Simulation summary

Calculations on the reaction O-H* + Ru(EtCp)2 → O-Ru(EtCp)* + EtCpH (Ru(EtCp)2 = bis(ethylcyclopentadienyl)ruthenium) at a full inhibitor layer of 1,3-dimethylimidazol-2-ylidene (bound by IMe + H* → C5H9N2*; 0.7 per nm²) on amorphous SiO2 with 4.1 OH/nm² (1.45 nm² cell, gas at 10 Pa) with transition-state theory on r²SCAN+rVV10 (remark: not checked against measurements; one patch of a glass that a learned potential made; the product can fall back, so it assumes a further step that takes 1 s; the slab has a lower form; with estimated vibrations) yield a log₁₀ of the net reaction rate per surface site (s⁻¹) at 250 °C, side reactions ignored of -14.7 and a log₁₀ of the net reaction rate per surface site (s⁻¹) at 350 °C, side reactions ignored of -12.1.
Calculations on the reaction O-H* + Mo(cht)(CO)3 → O-Mo(CO)3(cht·H)* (Mo(cht)(CO)3 = tricarbonyl(cycloheptatriene)molybdenum) on TiN(111) capped by 1 ML O in the next-layer N positions, with one in three O bearing H (0.93 nm² cell, gas at 10 Pa) with transition-state theory on r²SCAN+rVV10 (remark: this method missed its lab check on sticking probabilities; a higher saddle may lie on the way; a lower path may exist; a structure isn't fully relaxed; crowded by its periodic images; the product can fall back, so it assumes a further step that takes 1 s) yield a log₁₀ of the net reaction rate per surface site (s⁻¹) at 150 °C, side reactions ignored of -8.6, a log₁₀ of the net reaction rate per surface site (s⁻¹) at 250 °C, side reactions ignored of -9.7, a log₁₀ of the net reaction rate per surface site (s⁻¹) at 350 °C, side reactions ignored of -10.5 and a log₁₀ of the net reaction rate per surface site (s⁻¹) at 450 °C, side reactions ignored of -11.0.
With transition-state theory on optB88-vdW//r²SCAN+rVV10, we obtain for the reaction CoCp2 → Co(C5H5)* + C5H5* (CoCp2 = bis(cyclopentadienyl)cobalt) at a full inhibitor layer of acetic acid (bound by AcOH → C2H3O2* + ½ H2; 7.6 per nm²) on bare ruthenium(0001) (1.57 nm² cell, gas at 10 Pa) (remark: not checked against measurements; an inhibitor lifts off the surface, over an unknown barrier; from a constrained structure, not a true saddle; includes a rearrangement of the surface; the final products' energy is unknown; the inhibitors move aside, over an unknown barrier; with estimated vibrations) a log₁₀ of the net reaction rate per surface site (s⁻¹) at 150 °C, side reactions ignored of -53.5, a log₁₀ of the net reaction rate per surface site (s⁻¹) at 250 °C, side reactions ignored of -43.5 and a log₁₀ of the net reaction rate per surface site (s⁻¹) at 350 °C, side reactions ignored of -36.7.
Calculations on Mo(CO)6 adsorbed on a full inhibitor layer of trimethoxy(phenyl)silane (bound by SiPh(OMe)3 → SiC9H13O3* + ½ H2; 1.3 per nm²) on bare tungsten(110) (1.48 nm² cell) with transition-state theory on r²SCAN+rVV10 (remark: not checked against measurements; with estimated vibrations) yield a log10 A (s⁻¹), molecular desorption, 250 °C of 19.5.
Calculations on (cyclopentadienyl)tris(dimethylamido)zirconium adsorbed on a full inhibitor layer of (dimethylamino)trimethylsilane (bound by SiMe3(NMe2) + H* → SiC3H9* + C2H7N; 2.5 per nm²), less one molecule per cell, on amorphous HfO2 with 6.7 OH per nm² (1.19 nm² cell) with transition-state theory on optB88-vdW//r²SCAN+rVV10 (remark: not checked against measurements; one patch of a glass that a learned potential made; with estimated vibrations) yield an Arrhenius activation energy for molecular desorption (250 °C) of 1.33 eV, a base-10 logarithm of the rate constant for desorption of the intact molecule in s⁻¹ at 150 °C of 3.2, a base-10 logarithm of the rate constant for desorption of the intact molecule in s⁻¹ at 250 °C of 6.2 and a base-10 logarithm of the rate constant for desorption of the intact molecule in s⁻¹ at 350 °C of 8.3.
With transition-state theory on optB88-vdW//r²SCAN+rVV10, we obtain for tricarbonyl(trimethylenemethane)ruthenium adsorbed on a full inhibitor layer of butanethiol (bound by BuSH → C4H9S* + H*; 4.4 per nm²) on NiSi(010) without adsorbates, in the Pnma convention that takes b as the shortest axis (1.13 nm² cell) (remark: not checked against measurements; the slab has a lower form; with estimated vibrations) an Arrhenius activation energy for molecular desorption (250 °C) of 0.65 eV, a base-10 logarithm of the rate constant for desorption of the intact molecule in s⁻¹ at 150 °C of 9.8, a base-10 logarithm of the rate constant for desorption of the intact molecule in s⁻¹ at 250 °C of 11.3 and a base-10 logarithm of the rate constant for desorption of the intact molecule in s⁻¹ at 350 °C of 12.3.
With r²SCAN+rVV10, we obtain for the reaction Ru(CO)3(dmbd·H)* + H2 → RuH(CO)3* + dmbd·H2 on amorphous WO3 with 4.1 OH per nm² (a model of tungsten's native oxide), carrying the product of O-H* + Ru(dmbd)(CO)3 → O-Ru(CO)3(dmbd·H)* (1.46 nm² cell) (remark: one patch of a glass that a learned potential made) a bond distance of the new Ru-H bond in the final state of 1.62 Å.
With optB88-vdW//r²SCAN+rVV10, we obtain for the reaction Mo(CO)6 → MoC6O6* (in which the surface's O-H bond parts) on hydroxylated wurtzite ZnO(0001), with 5.6 bridging OH per nm² (1.08 nm² cell) (remark: r2SCAN+rVV10 missed its lab check on barriers; the polar slab has an unscreened field) an activation barrier relative to the adsorbed state of 0.27 eV and a transition-state level, with the zero of energy at the separated reactants of -0.30 eV.